Calculated properties

Formula & System & Method & E(HOMO) at a distance of 2 Å [eV] & E(HOMO) at a distance of 2.2 Å [eV] \\
\hline
an isolated pair of neutral As and Br atoms & lowest electronic state found & scalar-relativistic r2SCAN & -5.24 & -5.68 \\